Calculated properties

Calculations on an O atom (bonded to 1 In, 1 Ga and 1 Zn; to 2 In, 1 Ga and 1 Zn without the defect; 2.62 Å from the defect) at interstitial H (charge -1; as H on metal; nearest metals Zn at 1.8 Å, In at 1.8 Å, In at 2.8 Å, Ga at 2.9 Å and In at 3.0 Å) in In-Ga-Zn oxide (amorphous, 4:1:1 metal atomic ratio) with HSE06 on r²SCAN geometries (remark: such values missed their lab check; a learned potential made the glass; usually not the lowest form at this charge) yield a ¹⁷O C_Q of -3.40 MHz.
Calculations on the reaction MoOCl4 → MoOCl2* + Cl* + Cl* (in which further bonds part too, opening one of the surface's Si-O bonds) on dried amorphous SiO2, with strained, exposed Si and 1.4 free OH per nm² (1.45 nm² cell) with r²SCAN+rVV10 (remark: one patch of a glass that a learned potential made; the slab has a lower form) yield a Bader charge of the reacting Si atom at the transition state of 3.28 e, a Bader charge of the reacting O atom at the transition state of -1.51 e, a Bader charge of the reacting Mo atom at the transition state of 2.47 e and a Bader charge of the reacting Cl atom at the transition state of -0.67 e.
With B3LYP-D4/C-PCM, we obtain for the third intermediate in the aqueous cleavage of the Si-O bond of Si(NHSiH3)2(OH)-OSiH3 (a cluster model of silicon oxynitride) by H3PO4 (3 further explicit waters, etchant at 1 mol/L, associative path; at this point: adduct) a Si–O distance to the leaving group of 1.708 Å.
Calculations on a random atom in amorphous In-Ga-Zn oxide (In:Ga:Zn = 10:1:1) (defect-free) with HSE06 ΔSCF on r²SCAN geometries (remark: not checked against measurements; a learned potential made the glass) yield a ΔEB(O 1s) relative to the O average in the defect-free film (mean of 32 sites) of -0.02 eV, a lowest O 1s core-level shift among 32 sites, relative to the mean O 1s binding energy of the defect-free film of -0.68 eV, a highest O 1s core-level shift among 32 sites, relative to the mean O 1s binding energy of the defect-free film of 0.65 eV, an O 1s binding energy shift scatter (1σ, 32 sites) of 0.33 eV, an average O 1s BE shift for the 3 sites with 2 In and 1 Ga nearest neighbors (vs. the O mean in the defect-free film) of 0.25 eV and an O 1s ⟨ΔEb⟩ over the 9 sites with bonds to 3 In (zero at the mean O binding energy of the film without defects) of -0.28 eV.
Calculations on gaseous SiH2(tBu) (name: (tert-butyl)dihydridosilicon) with ωB97M-V without VV10//ωB97X-D3(BJ) (remark: not checked against measurements) yield an average static electronic dipole polarizability of 12.5 Å³.
Calculations on an In atom (with a share of the trapped electrons; neighbours O at 2.09, 2.26, 2.29 and 2.35 Å; nearest metal Ga at 2.75 Å; 3.53 Å from the defect) at interstitial H (charge -1; as a hydroxyl; nearest metals In at 2.6 Å, Ga at 2.8 Å, Ga at 2.8 Å, In at 2.9 Å and Ga at 3.0 Å) in amorphous indium-gallium oxide (3:1 In:Ga) with HSE06 ΔSCF on r²SCAN geometries (remark: not checked against measurements; a learned potential made the glass; it may ionize in a larger cell; metals trap two of the electrons, and in HSE06 such forms are almost never as stable as charge +1; without the cell's charged background, about 0.2 eV higher per unit of positive charge) yield an In 3d chemical shift in binding energy, referenced to the average of all In sites in the defect-free film of -0.75 eV.
With PBEsol with a finer k-mesh on r²SCAN+rVV10 geometries, we obtain for a wurtzite AlN(0001) film sandwiched between two Pt(111) electrodes under short-circuit boundary conditions (film thickness 10 cation planes, face-centered cubic platinum strained in-plane to match the film, atomically sharp interfaces, single-domain state) (remark: the same calculation in HSE06 missed its lab check; an electrode reconstructed) an n-type Schottky barrier with polarisation pointing away from the interface of 2.97 eV, an electron barrier height for polarization directed toward the interface of 3.01 eV, a hole Schottky barrier height with polarization pointing away from the interface of 1.26 eV and a p-type SBH (polarization into the interface) of 1.21 eV.
Calculations on an O atom (bonded to 2 In and 2 Ga at 1.88 to 2.24 Å) in amorphous In-Ga-Zn oxide (In:Ga:Zn = 3:2:1) (defect-free, quenched sample 2) with HSE06 on r²SCAN geometries (remark: such values missed their lab check; a learned potential made the glass; the sign means little, as η is near 1) yield a ¹⁷O C_Q of 3.09 MHz.
With DD-PBE0 on HSE06 geometries, we obtain for an aluminum–gallium defect pair (Al_Si–Ga_Si) in Si (charge -1, spin 1/2, about C3v symmetry, nucleus: Si with 3 Si at 2.34 to 2.36 Å and 1 Ga at 2.37 Å, 2.37 Å from the atom with the most spin, mean of 3 alike) a net unpaired spin inside the atomic Voronoi polyhedron of 0.029 electrons.
Calculations on Mo in Im-3m, No. 229 (under (112)[11-1] shear, all other stress components relaxed) with r2SCAN (remark: past the first instability in r2SCAN) yield a strain normal to the shear plane at 28% shear strain of 6.4 %, a strain normal to the shear plane at 31.5% shear strain of 7.1 %, a strain normal to the shear plane at 35% shear strain of 7.8 %, a strain normal to the shear plane at 38.5% shear strain of 8.6 % and a strain normal to the shear plane at 42% shear strain of 10.8 %.
With rev-vdW-DF2//r²SCAN+rVV10, we obtain for tetrakis(dimethylamido)hafnium adsorbed on a full inhibitor layer of ethanol (bound by EtOH + OH* → C2H5O* + H2O; 5.4 per nm²) on amorphous Al2O3 with 7.2 OH per nm² (1.11 nm² cell) (remark: not checked against measurements; one patch of a glass that a learned potential made; the slab has a lower form) an adsorption energy of the intact molecule, negative when bound of -0.68 eV.
Calculations on a neutral Be atom on Ga's site in clean GaN(0001)-(2×2) with Ga adatoms (lateral cell area of 1.05 nm²) with HSE06-D3(BJ)//r²SCAN+rVV10 (remark: r2SCAN+rVV10 missed its lab check; includes a rearrangement of the surface; the polar slab has an unscreened field) yield a segregation energy from the fifth atomic layer to the top atomic layer (a site that bears an adatom) (negative if favourable) of -0.86 eV.
With r2SCAN, we obtain for an O atom (bonded to 1 In and 2 Ga; to 2 In, 1 Ga and 1 Zn without the defect; 2.85 Å from the defect) at an O vacancy holding two H (charge +2; as one H on metal and a hydroxyl; the missing O was bonded to 2 In and 2 Zn; nearest metals Zn at 1.9 Å, Zn at 2.0 Å, In at 2.3 Å, In at 2.7 Å and Ga at 3.5 Å) in a-InGaZnO4 (low density, 5.24 g/cc) (remark: not checked against measurements; a learned potential made the glass; without the cell's charged background, about 0.2 eV higher per unit of positive charge; with the core hole its sign may differ) an initial-state chemical shift of the O 1s binding energy from its mean in the defect-free film of 0.41 eV and an O 1s BE shift (initial state only, same atom, defective minus pristine) of 0.91 eV.
Calculations on HfO2, tetragonal, S.G. P42/nmc (coherent with the (011) plane of the polar phase at -1% biaxial strain, in its own most stable orientation) with HSE06 on r²SCAN+rVV10 geometries (remark: not checked against measurements; the tetragonal cell is distorted, and is tetragonal only on average) yield an energy of the highest filled state with respect to the polar Pca2_1 film's, with the anions as the alignment reference of -0.11 eV and an anion-aligned conduction band edge, with the polar Pca21 film's conduction band edge as zero of -0.47 eV.
With RPBE//rev-vdW-DF2, we obtain for Ta(CH3)Cl* dissociation to Ta(CH3)* + Cl* over ε-TaN(10-11) with N termination an Ea from the adsorbed reactant of 0.67 eV.
With r²SCAN+rVV10, we obtain for the reaction Mg(NH3)* + NH3(g) → Mg(NH3)2* at a top Mg atom (originally bonded to 5 Cl) on MgCl2(10-14) (A = 1.56 nm² per surface cell) (remark: not checked against measurements; a state may be metastable) a ΔE_uptake of the ligand of -0.74 eV.
With transition-state theory on r²SCAN+rVV10, we obtain for the reaction Si-O + H2O → Si-OH + H-O of one molecule with one Si-O bond in a-Si2N2O (at a typical Si–O–Si linkage of 114°, breaking bond 1.64 Å, target Si bonded to 1 O and 3 N, leaving O to 2 Si) (remark: not checked against measurements; a learned potential made the glass; other bonds change too; may be several orders of magnitude too high; includes the molecule's move from another atom, where it may react more easily; the attacked bond doesn't fully break; no tunnelling or back reaction) a log10(k/s⁻¹) at 25 °C, with the molecule already next to the bond of -21.3.
With optB88-vdW//rev-vdW-DF2, we obtain for the reaction TiCp(NH)Cl2* → Ti(HCl)CpNCl* on N/Ti-terminated TiN(100) (remark: this method puts whole depositions too far uphill) a ΔEr (each adsorbed species calculated separately) of 2.70 eV.
Calculations on the gas-phase dissociative electron attachment e⁻ + RhCp(CO)(N2) → Rh(CO)(N2) + Cp⁻ with B2GP-PLYP-D3(BJ)//ωB97X-D3(BJ) (remark: not checked against measurements) yield a thermodynamic threshold energy at 0 K of 1.64 eV.
Calculations on the gas-phase dissociative ionization e⁻ + GeCpCl3 → GeCpCl2⁺ + Cl + 2 e⁻ with r²SCAN-D4//ωB97X-D3(BJ) (remark: not checked against measurements) yield a thermodynamic threshold energy at 0 K of 10.92 eV.
Calculations on aqueous Ge–Ge bond scission in the Ge model cluster GeH2(GeH3)–GeH3 by H3PO4 (extra explicit H2O: 3, etchant: 1 mol/L, pathway: direct, no adduct) with ωB97M-V/SMD//B3LYP-D4 (remark: this method missed its lab check; ωB97M-V's barriers for Ge and SiGe are far above those from measured etch rates) yield a gas-phase electronic contribution to the activation free energy at 25 °C of 104.6 kJ mol⁻¹, a ΔΔG‡_solv (continuum model, 25 °C) of 9.6 kJ mol⁻¹, a ZPE part of the Gibbs barrier (25 °C) of -0.9 kJ mol⁻¹, a thermal enthalpy contribution to the Gibbs free energy of activation at 25 °C of -1.2 kJ mol⁻¹ and an entropy term (-TΔS) of the free energy barrier at 25 °C of 57.0 kJ mol⁻¹.
Calculations on dissociative electron ionisation of an isolated TaCl2Br3 molecule into TaCl2Br2⁺, atomic bromine and 2 outgoing electrons with PBE0-D3(BJ)//ωB97X-D3(BJ) (remark: not checked against measurements) yield a thermodynamic threshold energy at 0 K of 9.92 eV.
Calculations on an Al atom (in CH3Al; bonded to C, and to O and 2 Ir of the surface) of reacted AlHMe2 (split into CH3Al (on Ir and O), H (on Ir) and CH3 (on O)) on Ir(111) slab with a p(2×2) array of O adatoms in threefold fcc positions (¼ monolayer) (adsorbed at a surface density of 0.98 × 10¹⁴ per cm²) with PBEsol ΔSCF on r²SCAN+rVV10 geometries (remark: not checked against measurements; other products may be lower) yield a core-level Al 2p3/2 binding-energy shift (relative to Al bonded to H and 2 C in gaseous AlHMe2, after adding the adsorbate-free surface's work function) of -1.45 eV.
Calculations on MoO2I2(ads) → MoOI2(ads) + O(ads) on Si-terminated Mo5Si3(110) with harmonic transition-state theory on r²SCAN+rVV10//rev-vdW-DF2 (remark: the same calculation in rev-vdW-DF2 missed its lab check on barriers; it probably has a faster way to split) yield a log₁₀ of the forward rate constant kf (s⁻¹) at 200 °C of 9.3, a log₁₀ of the forward rate constant kf (s⁻¹) at 300 °C of 9.9, a log₁₀ of the forward rate constant kf (s⁻¹) at 400 °C of 10.2, a lg(k_rev/s⁻¹) at 300 °C, site-normalised, unit coverages of -0.2 and a common logarithm of the reaction probability per molecule striking the surface from the gas at 300 °C of 0.0.
With transition-state theory with Eckart tunneling on PW6B95-D3(BJ)//ωB97X-D3(BJ), we obtain for the homogeneous gas reaction SiH2I2 + SiCl2 → SiH2ISiCl2I (bond insertion) (remark: the same calculation in ωB97M-V missed its lab check on rates; may be far slower at low pressure) a common logarithm of the high-pressure limiting rate coefficient in cm³ molecule⁻¹ s⁻¹ at 100 °C of -17.9, a common logarithm of the high-pressure limiting rate coefficient in cm³ molecule⁻¹ s⁻¹ at 200 °C of -17.3, a common logarithm of the high-pressure limiting rate coefficient in cm³ molecule⁻¹ s⁻¹ at 300 °C of -16.9 and a common logarithm of the high-pressure limiting rate coefficient in cm³ molecule⁻¹ s⁻¹ at 400 °C of -16.6.
With scalar-relativistic PBE0, we obtain for an isolated system of one neutral potassium atom and one neutral arsenic atom (lowest electronic state found, relative to the separated-atom limit) (remark: not checked against measurements) a pair interaction energy at an interatomic distance of 0.2 Å of 11518.7 eV, a pair interaction energy at an interatomic distance of 0.25 Å of 7032.4 eV, a pair interaction energy at an interatomic distance of 0.3 Å of 4556.3 eV, a pair interaction energy at an interatomic distance of 0.35 Å of 3121.0 eV, a pair interaction energy at an interatomic distance of 0.4 Å of 2241.1 eV and a pair interaction energy at an interatomic distance of 0.45 Å of 1641.8 eV.
With scalar-relativistic MP2, we obtain for an isolated pair of neutral Ru and Tl atoms (lowest electronic state found, head-on collision, by centre-of-mass energy) (remark: not checked against measurements) an apsis of the collision at 300 eV of 0.991 Å and an apsis of the collision at 1000 eV of 0.747 Å.
Calculations on the gas-phase reaction BMe2(O2CH) → BHMe2 + CO2 with r²SCAN-D4//PBE0-D3(BJ) (remark: not checked against measurements) yield a heat of reaction at 298 K (ΔH, negative if exothermic) of 75.3 kJ mol⁻¹.
Calculations on an In atom (with a share of the trapped electrons; neighbours O at 2.15, 2.18, 2.19, 2.24 and 2.41 Å; nearest metal Ga at 2.73 Å; 1.94 Å from the defect) at an O vacancy (charge 0; the missing O was bonded to 1 In and 2 Ga; nearest metals Ga at 1.2 Å, In at 1.9 Å, Ga at 2.1 Å, Ga at 3.3 Å and Zn at 3.4 Å) in In-Ga-Zn oxide (amorphous, 2:1:2 metal atomic ratio) with HSE06 on r²SCAN geometries (remark: such values missed their lab check, which had only other elements; a learned potential made the glass; it may ionize in a larger cell; the sign means little, as η is near 1) yield a C_Q(¹¹⁵In) of -150 MHz and an EFG asymmetry parameter η of 0.99.
With RPBE//rev-vdW-DF2, we obtain for the reaction CH3NCCH* + O* → CH2NCCH* + OH* on the Ru(10-11) surface (remark: not checked against measurements) a ΔEr (each adsorbed species calculated separately) of 0.75 eV.
With PBEsol ΔSCF on r²SCAN geometries, we obtain for Ga on Hf's site in HfZrO4 in Pc (polar orthorhombic phase, Hf and Zr in alternate (001) planes, charge -1, atom: O with 1 Ga at 2.10 Å, 2 Zr at 2.11 to 2.26 Å and 1 Hf at 2.29 Å, 2.1 Å from the defect) (remark: such values missed their lab check) an O 1s BE shift referenced to the same crystallographic site in the pristine host of -0.46 eV and an O 1s core-level binding energy shift relative to the average over O sites in the perfect crystal of -0.23 eV.
With HSE06 on r²SCAN+rVV10 geometries, we obtain for Zn-substituted m-phase HfO2 (P21/c) with a Zn cation fraction of 9.38% and a compensating O-vacancy fraction of 4.69% (σ = 0, single SQS configuration, Hf29Zn3O61) (remark: not checked against measurements) a computed band gap (counting any defect levels) of 5.18 eV.